Computed values

With r²SCAN, we obtain for TaNbO5 in No. 6 (at 6 gigapascals) a lattice constant a of 3.807 Å, a lattice constant b of 3.824 Å, a lattice constant c of 6.740 Å, a density of 6.233 g/cm³, a mean distance to the nearest neighbour of 1.906 Å and a shortest distance from Ta to its first shell of neighbours of 1.915 Å. With EAM (force field), we obtain for ordered W0.625Mo0.375 in No. 3 a volume of 16 Å³ per atom. Calculations on fcc nickel with PBEsol yield a density of states within about 0.2 eV of the Fermi level of 1.616 states/eV per atom, a mean Fermi velocity of 2.942 10⁵ m/s, a spin polarisation near the Fermi level of -79.19 %, a shear modulus (Hill average) of 110.7 GPa, a Young's modulus (Hill average) of 286.5 GPa and an elastic constant C12 of 185.3 GPa. As measured, Ni (Fm-3m) has a shear modulus of 75.8 GPa (fcc), a Young's modulus of 214 GPa (fcc) and a C12 of 147.3 GPa (cubic, single crystal, 298 K). Calculations on TiVO4 in No. 119 (-3.6% [001] uniaxial strain, lateral dimensions fixed) with PBE yield a net magnetic moment of 0.2 μB per atom. With PBEsol, we obtain for Fe2CoPd2Ni3 in No. 12 ((010) in-plane biaxial strain of +1.6%) (remark: doubtful) a strain normal to the (010) plane of -0.924 %. Calculations on rocksalt potassium fluoride with HSE03 yield a theoretical band gap of 8.5 eV. Experimentally, it has a band gap of 10.9 eV. With PBEsol, we obtain for Al2CTe in R3m a lattice constant a of 3.624 Å, a lattice constant c of 19.99 Å, a density of 4.240 g/cm³, a mean distance to the nearest neighbour of 2.142 Å, a shortest distance from Al to its first shell of neighbours of 1.934 Å and a longest distance from Al to its first shell of neighbours of 2.110 Å. With LDA, we obtain for SnReO5 in Amm2 (remark: doubtful) a formation energy of -1.8 eV per atom.